Within r2SCAN, orthorhombic Nd2Pd3Ge5 [Ibam] is found to have a reflectance (λ = 450 nm) of 50 %, a reflectance (λ = 550 nm) of 52 %, a reflectance (λ = 633 nm) of 54 % and a reflectance (λ = 650 nm) of 55 %.
Within r2SCAN, monoclinic BaLaAg2 [P21/m] is found to have a reflectance (λ = 450 nm) of 47 %, a reflectance (λ = 550 nm) of 50 %, a reflectance (λ = 633 nm) of 55 % and a reflectance (λ = 650 nm) of 56 %.
Within r2SCAN, tetragonal V3Cr2Ru [P4/mmm] is found to have a reflectance (λ = 450 nm) of 61 %, a reflectance (λ = 550 nm) of 61 %, a reflectance (λ = 633 nm) of 60 % and a reflectance (λ = 650 nm) of 59 %.
Within r2SCAN, Eu2O2(SO4) [C2/c] is found to have a reflectance (λ = 450 nm) of 8 %, a reflectance (λ = 550 nm) of 10 %, a reflectance (λ = 633 nm) of 10 % and a reflectance (λ = 650 nm) of 11 %.
NiSiSb [P21/c] was studied in r2SCAN, where its reflectance (λ = 450 nm) equals 62 %, its reflectance (λ = 550 nm) equals 59 %, its reflectance (λ = 633 nm) equals 60 % and its reflectance (λ = 650 nm) equals 60 %.
tetragonal SrPd2GaGe [P4/nmm] was studied in r2SCAN, where its reflectance (λ = 450 nm) equals 51 %, its reflectance (λ = 550 nm) equals 70 %, its reflectance (λ = 633 nm) equals 70 % and its reflectance (λ = 650 nm) equals 70 %.
monoclinic Ca2RhGa6 [C2/m] was studied in r2SCAN, where its reflectance (λ = 450 nm) equals 58 %, its reflectance (λ = 550 nm) equals 62 %, its reflectance (λ = 633 nm) equals 63 % and its reflectance (λ = 650 nm) equals 63 %.
orthorhombic La2Au3Al4Si2 [Cmmm] was studied in r2SCAN, where its reflectance (λ = 450 nm) equals 43 %, its reflectance (λ = 550 nm) equals 46 %, its reflectance (λ = 633 nm) equals 48 % and its reflectance (λ = 650 nm) equals 49 %.
Within r2SCAN, orthorhombic Ba2IrPtSn4 [Amm2] is found to have a reflectance (λ = 450 nm) of 40 %, a reflectance (λ = 550 nm) of 40 %, a reflectance (λ = 633 nm) of 43 % and a reflectance (λ = 650 nm) of 43 %.
orthorhombic Rh8GeSb2 [Immm] was studied in r2SCAN, where its reflectance (λ = 450 nm) equals 64 %, its reflectance (λ = 550 nm) equals 66 %, its reflectance (λ = 633 nm) equals 68 % and its reflectance (λ = 650 nm) equals 68 %.
tetragonal Y2ScIn9 [P4/mmm] was studied in r2SCAN, where its reflectance (λ = 450 nm) equals 66 %, its reflectance (λ = 550 nm) equals 71 %, its reflectance (λ = 633 nm) equals 72 % and its reflectance (λ = 650 nm) equals 72 %.
orthorhombic La3Sb2As [Immm] was studied in r²SCAN+rVV10, where its reflectance (λ = 450 nm) equals 37 %, its reflectance (λ = 550 nm) equals 35 %, its reflectance (λ = 633 nm) equals 35 % and its reflectance (λ = 650 nm) equals 35 %.